{"compound": "V4TaC5 (vanadium tantalum carbide)", "space_group": "I4/m", "method": "DFT-LDA", "mean density of states in a window of roughly ±0.2 eV centred on EF [states/eV per atom]": 0.556}
{"compound": "Y3MnAl3Pb2 intermetallic", "space_group": "P-62m", "method": "DFT-LDA", "mean density of states in a window of roughly ±0.2 eV centred on EF [states/eV per atom]": 0.722, "spin polarization around the Fermi energy [%]": -63.58, "maximum site-projected spin moment [μB]": 1.877}
{"compound": "Zr2GeSb3", "space_group": "P-4m2", "method": "HSE06 hybrid DFT", "mean density of states in a window of roughly ±0.2 eV centred on EF [states/eV per atom]": 0.257}
{"compound": "tantalum(IV) carbide", "space_group": "P-62m", "method": "SCAN", "mean density of states in a window of roughly ±0.2 eV centred on EF [states/eV per atom]": 0.598}
{"compound": "Mo5Ni2 intermetallic", "space_group": "C2/m", "method": "HISS", "mean density of states in a window of roughly ±0.2 eV centred on EF [states/eV per atom]": 0.497}
{"compound": "ordered LaCuAl0.5Ga2.5", "space_group": "Amm2", "system": "+1.2% uniaxial strain along [001]", "method": "r2SCAN+D3(BJ)-ATM", "mean density of states in a window of roughly ±0.2 eV centred on EF [states/eV per atom]": 0.315, "strain energy per atom [meV per atom]": 0.992, "uniaxial normal stress (compression negative) [GPa]": 1.234}
{"compound": "δ′-niobium(III) nitride", "space_group": "P63/mmc", "system": "-1.5% uniaxial strain along [11-20]", "method": "r2SCAN meta-GGA", "mean density of states in a window of roughly ±0.2 eV centred on EF [states/eV per atom]": 0.173, "average Fermi velocity [10⁵ m/s]": 4.546, "strain energy per atom [meV per atom]": 3.908, "uniaxial normal stress (compression negative) [GPa]": -7.991}
{"compound": "FeHf2Ga2 intermetallic", "space_group": "P4/mbm", "method": "rSCAN", "mean density of states in a window of roughly ±0.2 eV centred on EF [states/eV per atom]": 0.576, "spin polarization around the Fermi energy [%]": -23.14, "maximum site-projected spin moment [μB]": 2.539}
{"compound": "Ti2Cu4Ni2B (titanium copper nickel boride)", "space_group": "I4/mmm", "system": "on the lattice of Ti2Rh4Ni2B", "method": "DFT-LDA", "mean density of states in a window of roughly ±0.2 eV centred on EF [states/eV per atom]": 1.392, "spin polarization around the Fermi energy [%]": 7.74, "maximum site-projected spin moment [μB]": 0.340}
{"compound": "Ni3AuIn2", "space_group": "P6/mmm", "system": "-2.4% biaxial strain in the (0001) plane", "method": "r2SCAN meta-GGA", "mean density of states in a window of roughly ±0.2 eV centred on EF [states/eV per atom]": 0.758, "strain energy per atom [meV per atom]": 17.09, "average of the two in-plane principal stresses (tension taken as positive) [GPa]": -7.357}
{"compound": "USn", "space_group": "P4/mmm", "method": "DFT-LDA", "mean density of states in a window of roughly ±0.2 eV centred on EF [states/eV per atom]": 2.244, "average Fermi velocity [10⁵ m/s]": 1.655, "spin polarization around the Fermi energy [%]": 42.93, "maximum site-projected spin moment [μB]": 1.577}
{"compound": "VMo3Au2 intermetallic", "space_group": "P1", "system": "on the lattice of Nb3VAu2", "method": "r2SCAN meta-GGA", "mean density of states in a window of roughly ±0.2 eV centred on EF [states/eV per atom]": 0.700}
{"compound": "VTe3 (vanadium telluride)", "space_group": "Cmcm", "system": "at 1 GPa", "method": "r2SCAN+D3(BJ)", "mean density of states in a window of roughly ±0.2 eV centred on EF [states/eV per atom]": 0.446}
{"compound": "SrZn6 intermetallic", "space_group": "P4/mmm", "method": "rMS-RPBEl", "mean density of states in a window of roughly ±0.2 eV centred on EF [states/eV per atom]": 0.500}
{"compound": "Ti3Sb (titanium antimonide)", "space_group": "Pm-3n", "method": "r2SCAN meta-GGA", "mean density of states in a window of roughly ±0.2 eV centred on EF [states/eV per atom]": 1.598}
{"compound": "IrPd2AgO6 (iridium palladium silver oxide)", "space_group": "R3", "method": "r2SCAN meta-GGA", "mean density of states in a window of roughly ±0.2 eV centred on EF [states/eV per atom]": 0.567}